Computed values

Q: What does DFT-PBEsol give for Mo 5-atom cluster on α-cristobalite SiO2(101) with 4.9 F per square nanometre (lowest-lying isomer found, unreacted with the support) (remark: the same calculation in r2SCAN+rVV10 missed its lab check; rests on an intact structure that is metastable against reacting with the surface; a cluster changed between flat and heaped in this method; the flat form may be barely stable, or a saddle; its magnetic state differs between methods)?
A: The binding energy per atom against isolated adatoms (positive if bound) is 3.82 eV, the energy to detach one atom as an isolated adatom is 5.18 eV, the energy per atom relative to the bulk metal is 3.24 eV, the binding energy per atom against free atoms (positive if bound) is 3.88 eV and the energy to split into adsorbed clusters of 3 and 2 atoms is 5.87 eV.

Task: estimate the RPBE result for W5 cluster on W(110) (lowest-lying isomer found, unreacted with the support) (remark: the same calculation in r2SCAN+rVV10 missed its lab check).
Answer: binding energy per atom against isolated adatoms (positive if bound) 0.36 eV, energy to detach one atom as an isolated adatom 0.38 eV, energy per atom relative to the bulk metal 0.87 eV, binding energy per atom against free atoms (positive if bound) 6.79 eV and energy to split into adsorbed clusters of 3 and 2 atoms 1.00 eV

Task: estimate the HSE06+D3(BJ)//r²SCAN+rVV10 result for a 4-atom molybdenum nucleus on the surface of monolayer MoTe2 (lowest-lying isomer found, unreacted with the support) (remark: the same calculation in r2SCAN+rVV10 missed its lab check; an atom lies within the surface; includes the cost of raising sunken adatoms to the surface; the program warned about an electronic state).
Answer: binding energy per atom against isolated adatoms (positive if bound) -1.01 eV

Task: estimate the rev-vdW-DF2 result for a 5-atom magnesium nucleus on the surface of monolayer WSe2 (lowest-lying isomer found, unreacted with the support) (remark: the same calculation in r2SCAN+rVV10 missed its lab check).
Answer: binding energy per atom against isolated adatoms (positive if bound) 0.30 eV, energy to detach one atom as an isolated adatom 0.50 eV, energy per atom relative to the bulk metal 0.81 eV, binding energy per atom against free atoms (positive if bound) 0.56 eV and energy to split into adsorbed clusters of 3 and 2 atoms 0.58 eV